DFT results

When K2GeSi6O15 [P-1, triclinic] is calculated with r²SCAN, the modulus of rigidity is 46 GPa and the E is 115 GPa.
We ran r²SCAN on the hafnium nitride Hf8N5 [P-4m2, tetragonal] and found that its modulus of rigidity is 91 GPa and its E is 240 GPa.
We ran r²SCAN on Nb2As4O11 [P-1, triclinic] and found that its modulus of rigidity is 27 GPa and its E is 62 GPa.
We ran r2SCAN+rVV10 on neodymium oxycarbonate [Cmcm, orthorhombic] and found that its modulus of rigidity is 52 GPa and its E is 138 GPa.
We ran r2SCAN+rVV10 on Rb2W3O9(TeO3) [P31c, trigonal] and found that its modulus of rigidity is 31 GPa and its E is 81 GPa.
We ran r²SCAN on Na3BeAlSi2O8 [P2_12_12, orthorhombic] and found that its modulus of rigidity is 52 GPa and its E is 128 GPa.
We ran r²SCAN on Au3HfTe4 [P-43m] and found that its modulus of rigidity is 14 GPa and its E is 36 GPa.
When intermetallic Rb2Cd3In [Pmma, orthorhombic] is calculated with r²SCAN, the modulus of rigidity is 9 GPa and the E is 23 GPa.
We ran r2SCAN+U on AlMoO3 [P21/m] and found that its modulus of rigidity is 62 GPa and its E is 160 GPa.
We ran r²SCAN on the magnesium zirconium nitride MgZr4N5 [I4/m, tetragonal] and found that its modulus of rigidity is 168 GPa and its E is 410 GPa.
When intermetallic TiNb4Mo3 [Pmmm, orthorhombic] is calculated with r²SCAN, the modulus of rigidity is 60 GPa and the E is 163 GPa.
We ran r²SCAN on Co2GaGe2 [P-3m1] and found that its modulus of rigidity is 65 GPa and its E is 171 GPa.
When the yttrium manganese iron oxide YMnFeO5 [Pbam, orthorhombic] is calculated with r2SCAN+U, the modulus of rigidity is 87 GPa and the E is 226 GPa.
We ran r²SCAN on the tantalum tungsten boride Ta3WB4 [Amm2, orthorhombic] and found that its modulus of rigidity is 225 GPa and its E is 544 GPa.
When HfGeTe3 [Pnma] is calculated with r2SCAN+D4, the modulus of rigidity is 13 GPa and the E is 32 GPa.
When Zr2GeSi3 [Pmmn, orthorhombic] is calculated with r²SCAN, the modulus of rigidity is 95 GPa and the E is 228 GPa.
We ran r²SCAN on intermetallic Nb5In [Cmmm, orthorhombic] and found that its modulus of rigidity is 58 GPa and its E is 155 GPa.
We ran r²SCAN on the lanthanum ruthenium silicide LaRu2Si2 [I4/mmm, tetragonal] and found that its modulus of rigidity is 79 GPa and its E is 197 GPa.
When intermetallic SrZnIn2Sn [I4mm, tetragonal] is calculated with r²SCAN, the modulus of rigidity is 21 GPa and the E is 54 GPa.
When CaY2Pd3Al3 [Amm2] is calculated with r2SCAN+rVV10, the modulus of rigidity is 29 GPa and the E is 79 GPa.
When the yttrium scandium sulfide YSc2S4 [Cmcm, orthorhombic] is calculated with r²SCAN, the modulus of rigidity is 48 GPa and the E is 121 GPa.
When 18R-tin diselenide [R-3m, rhombohedral] is calculated with r2SCAN+rVV10, the modulus of rigidity is 20 GPa and the E is 50 GPa.
When the gallium aluminum arsenide Ga2AlAs3 [I-4m2, tetragonal] is calculated with r2SCAN+rVV10, the modulus of rigidity is 47 GPa and the E is 116 GPa.
We ran r²SCAN on intermetallic Pd3Zn10 [Cm, monoclinic] and found that its modulus of rigidity is 54 GPa and its E is 141 GPa.
When tristrontium silicate [P6_3mc, hexagonal] is calculated with r²SCAN, the modulus of rigidity is 44 GPa and the E is 113 GPa.
We ran PBEsol on the aluminum selenide Al5Se8 [F-43m, cubic] and found that its modulus of rigidity is 14 GPa and its E is 38 GPa.
When V2Cu [Immm] is calculated with r²SCAN, the modulus of rigidity is 66 GPa and the E is 172 GPa.
When the sodium uranium oxide Na5UO5 [C2/m, monoclinic] is calculated with r²SCAN, the modulus of rigidity is 41 GPa and the E is 103 GPa.
We ran r²SCAN on CaDyScSe4 [Pnma] and found that its modulus of rigidity is 31 GPa and its E is 79 GPa.
When CaFeTeO6 [P312, trigonal] is calculated with r2SCAN+U, the modulus of rigidity is 51 GPa and the E is 132 GPa.
We ran r²SCAN on intermetallic YCuSn2 [P4/nmm, tetragonal] and found that its modulus of rigidity is 38 GPa and its E is 96 GPa.
When the scandium indium sulfide Sc3InS6 [R3, rhombohedral] is calculated with r2SCAN+rVV10, the modulus of rigidity is 35 GPa and the E is 92 GPa.